Simulation summary

Q: What does HSE give for an O self-interstitial paired with a substitutional Ta impurity at the Zr site (O$_\text{i}$–Ta$_\text{Zr}$) in m-ZrO$_2$ (charge 0, spin 1/2, about C1 symmetry, nucleus: Ta with 7 O at 1.94 to 2.31 Å, part of the defect, 3.73 Å from the atom with the most spin) (remark: transition-metal guests' couplings missed their lab check; this charge is never the stable one; the isotropic part lacks core polarization; in a test radical the isotropic part was over 25% off the all-electron value)?
A: The anisotropic hf constant b(¹⁸¹Ta) (defined by A∥ = a + 2b) is -0.20 MHz.